Computed values

When a Ga atom (with a share of the trapped electrons; neighbours O at 1.96, 1.97, 2.00 and 2.05 Å; nearest metal Ga at 2.50 Å; 1.79 Å from the defect) at an O vacancy (charge 0; the missing O was bonded to 3 Ga; nearest metals Ga at 1.4 Å, Ga at 1.8 Å, Ga at 2.2 Å, Ga at 3.4 Å and Ga at 3.4 Å) in amorphous In-Ga oxide (In:Ga = 1:5) is calculated with r²SCAN (remark: such values missed their lab check; a learned potential made the glass; the sign means little, as η is near 1), the ⁷¹Ga QCC (C_Q) is 11.4 MHz and the EFG asymmetry parameter η is 0.81.